Calculated properties

- methylated a-SiO2 slab modeling SiOCH, bearing 2.8 Si-CH3 groups and 1.4 OH groups per nm², bis(diethylamino)silane adsorbed on a full inhibitor layer of (dimethylamino)trimethylsilane (bound by SiMe3(NMe2) + H* → SiC3H9* + C2H7N; 0.7 per nm²), surface cell area 1.45 nm²: transition-state theory on optB88-vdW//r2SCAN+rVV10 (remark: not checked against measurements; one patch of a glass that a learned potential made; the slab may have a lower form; with estimated vibrations) Arrhenius parameter Ea of molecular desorption at 250 °C 0.96 eV, log10 k_des (k_des in s⁻¹) for desorption of the intact molecule at 150 °C 7.4, log10 k_des (k_des in s⁻¹) for desorption of the intact molecule at 250 °C 9.6, log10 k_des (k_des in s⁻¹) for desorption of the intact molecule at 350 °C 11.1
- a-Al2O3 (7.2 OH/nm²), isopropoxodimethylaluminium adsorbed on a full inhibitor layer of (dimethylamino)trimethylsilane (bound by SiMe3(NMe2) + H* → SiC3H9* + C2H7N; 2.7 per nm²), less one molecule per cell,, surface cell area 1.11 nm²: transition-state theory on r2SCAN+rVV10 (remark: not checked against measurements; one patch of a glass that a learned potential made; the slab has a lower form; with estimated vibrations) Arrhenius parameter Ea of molecular desorption at 250 °C 2.24 eV, log10 of the attempt frequency for molecular desorption in s⁻¹ at 250 °C 20.6, log10 k_des (k_des in s⁻¹) for desorption of the intact molecule at 150 °C -6.1, log10 k_des (k_des in s⁻¹) for desorption of the intact molecule at 250 °C -1.0, log10 k_des (k_des in s⁻¹) for desorption of the intact molecule at 350 °C 2.5